Computed values

According to DFT-PBE, Mg₂CdAsP (#25) (1/1 superlattice) has an electronic density of states near the Fermi level (within about 0.4 eV) of 0.130 states/eV per atom.
According to EAM (force field), tulameenite (FePt₂Cu) (remark: not the ground state) has a volume per atom of 12.8 A^3/atom.
At the PBE+D3(BJ) level, a two-dimensional crystal of molybdenum(IV) sulfide (bilayer, one layer rotated by 180°, S directly above Mo) shows an electron affinity of 4.24 eV.
According to DFT-PBEsol, tungsten mononitride (#194) has an electronic density of states near the Fermi level (within about 0.4 eV) of 0.411 states/eV per atom.
At the HSE06@PBE level, orthorhombic silicon(IV) sulfide shows a calculated bandgap of 3.83 eV.
According to PET-OMat-S (machine-learned potential), ordered CsSn₀.₅Ge₀.₅I₂Br (#47) (2/2 superlattice) has a heat of formation of -1.07 eV per atom.
According to DFT-PBE, PtCoSi2 (Pmc21) has a volume per atom of 13.5 A^3/atom.
According to DFT-PBEsol, GdC (#225) (remark: doubtful) has an electronic density of states near the Fermi level (within about 0.4 eV) of 1.045 states/eV per atom and a near-E_F spin polarization of -19.48 %.
According to DFT-PBE, ordered SnS₀.₅Te₀.₅ (#6) has a calculated density of 5.430 g cm⁻³, an average nearest-neighbor distance ⟨d_NN⟩ of 2.737 Å, a lattice parameter a of 4.620 Å, a b of 4.303 Å, a lattice constant c of 6.502 Å and a conventional unit-cell parameter β of 110.0 deg.
According to DFT-PBEsol, IrCoSi₂ (#26) (remark: doubtful: it includes the strain energy of another functional's geometry) has a heat of formation of -0.67 eV per atom.
At the DFT-PBEsol level, PdFe₂ (#139) (remark: doubtful: it includes the strain energy of another functional's geometry) shows a heat of formation of 0.05 eV per atom.
According to DFT-PBE, ordered CoNiSi₁.₅Ge₀.₅ (#1) (2/2 superlattice) has a heat of formation of -0.46 eV per atom.
According to DFT (r2SCAN), Ir₄Pd₃Au₃ (#47) (1/1 superlattice) has an electronic density of states near the Fermi level (within about 0.4 eV) of 1.212 states/eV per atom.
According to CHGNet 0.3.0 (machine-learned potential), VTaO₄ (#119) has an elastic stiffness c44 of 24.04 GPa, a largest normal-mode wavenumber at the simulation cell's Brillouin-zone center of 542.1 1/cm, a Poisson's ratio (Voigt–Reuss–Hill average) of 0.377, a longitudinal acoustic velocity (polycrystalline average) of 5.436 km s⁻¹, a polycrystalline transverse sound velocity of 2.418 km s⁻¹ and a Debye temperature Θ_D from the average sound velocity of 348.1 K.
At the DFT-PBEsol level, TaInSeS (#25) (3/3 superlattice) shows a heat of formation of -0.79 eV per atom.
At the PBE+D3(BJ) level, a two-dimensional crystal of gallium monosulfide (two monolayers in the same orientation, sulfur above sulfur) shows a lattice parameter a of 3.584 Å, an average nearest-neighbor distance ⟨d_NN⟩ of 2.341 Å, a geometric thickness (center to center of the outermost atoms) of 12.94 Å and a vertical separation of the two layer centers of 8.302 Å.